Computed values

1. monoclinic Sn$_{3}$V$_{2}$Se$_{10}$ (space group C2/m), sheet, 2-layer stack: HSE12s calculated electronic band gap 0.00 eV
2. tetragonal RuTa$_{8}$(110) surface (space group I4/mmm), 13.8 Å thick layer: PBEsol calculated electronic band gap 0.00 eV